{"formula": "tetragonal TiTaN2 (titanium tantalum nitride)", "sg": "No. 141", "case": "Mo_Ta defect, an ordered alloy", "xc": "optB86b-vdW on r2SCAN geometries", "remark": "not checked against measurements", "Mo impurity formation energy, referenced to bulk Mo and bulk Ta [eV]": 1.60}
{"formula": "4H-SiC(0001), with one H on each top Si atom, after adsorbing 2.0 HF per nm²", "case": "0.98 nm² cell", "xc": "HSE06//r2SCAN+rVV10", "remark": "a rebuilt layer, which a real surface needn't reach; on the hexagonally stacked one of this polytype's two terraces; r2SCAN+rVV10 missed its lab check on level shifts", "vacuum-level shift ΔE_vac from the unmodified surface, with the slab-interior potential as reference [eV]": 0.26}
{"formula": "TiO2 (structure type α-PbO2) with Ce-for-Ti substitution at a level of 2 Ce per 8 f.u.", "case": "one quasi-random cell, stress-free", "xc": "HSE06 on r2SCAN+rVV10 geometries", "remark": "the same calculation in r2SCAN+rVV10 missed its lab check; the rutile cell is partly reconstructed; the α-PbO2-type cell is partly reconstructed; these methods wrongly put other TiO2 phases below rutile; the α-PbO2-type cell's phonons weren't tested", "total-energy difference (this phase minus rutile) [meV per formula unit]": -105.5}
{"formula": "the aqueous cleavage of the Si-O bond of Si(OPO(OH)2)(OSiH3)2-OSiH3 (a cluster model of SiO2) by OH⁻", "case": "3 further explicit waters, etchant at 1 mol/L, associative path", "xc": "ωB97M-V/C-PCM//B3LYP-D4", "remark": "this method missed its lab check", "reactant-complex free energy at 25 °C, referenced to the free reactants [kJ mol⁻¹]": -82.4, "relative Gibbs energy of TS1 (Si-O bond forming and H transfer, 25 °C, separated reactants taken as zero) [kJ mol⁻¹]": -56.0, "G(adduct intermediate) − G(separated reactants) at 25 °C [kJ mol⁻¹]": -68.3, "ΔG(separated reactants → TS2) for Si–O bond cleavage with transfer of hydrogen at 25 °C [kJ mol⁻¹]": -43.0, "ΔG of the product complex vs. separated reactants (25 °C) [kJ mol⁻¹]": -83.6}
{"formula": "aqueous-phase reaction of HF2⁻ with Ge(GeH3)(OH)2-GeH3 (Ge cluster model) that breaks the Ge-Ge bond", "case": "3 further explicit waters, etchant at 1 mol/L, associative path", "xc": "ωB97M-V/SMD//B3LYP-D4", "remark": "this method missed its lab check; a lower path may exist; ωB97M-V's barriers for Ge and SiGe are far above those from measured etch rates", "overall free-energy barrier ΔG‡ (25 °C, largest climb from the reactants or any earlier minimum) [kJ mol⁻¹]": 130.8, "common logarithm of the transition-state theory (TST) rate per bond per second in 1 molar etchant at 25 °C": -10.1, "common logarithm of the per-bond second-order rate constant k2 in L mol⁻¹ s⁻¹ (Eyring theory, 25 °C, infinite dilution)": -10.1}
{"formula": "Cl loss from TiCl2* to give TiCl* and Cl* on the Si-terminated (210) facet of TiSi (axis convention b < c < a)", "xc": "rev-vdW-DF2", "remark": "this method missed its lab check", "energy barrier for the surface reaction from the adsorbed initial state [eV]": 1.14}
{"formula": "electron-attachment-induced fragmentation of vapor-phase CH2ClBr into CHClBr⁻ and neutral H", "xc": "CCSD(T)//ωB97X-D3(BJ)", "remark": "not checked against measurements", "thermodynamic energy threshold E_thr at 0 K [eV]": 2.53}
{"formula": "bare Cu(111)", "case": "reaction [C2H5O]* + Ru(EtCp)2 → EtCp* + [C2H5O]Ru(EtCp) (Ru(EtCp)2 = bis(ethylcyclopentadienyl)ruthenium) at a full inhibitor layer of ethanol (bound by EtOH → C2H5O* + ½ H2; 4.7 per nm²), 1.48 nm² cell, gas at 10 Pa", "xc": "transition-state theory on optB88-vdW//r2SCAN+rVV10", "remark": "not checked against measurements; from a constrained structure, not a true saddle; with estimated vibrations", "log10 of the net rate per site in s⁻¹ at 150 °C, for this reaction in the absence of competing ones": -21.0, "log10 of the net rate per site in s⁻¹ at 250 °C, for this reaction in the absence of competing ones": -16.3, "log10 of the net rate per site in s⁻¹ at 350 °C, for this reaction in the absence of competing ones": -13.2}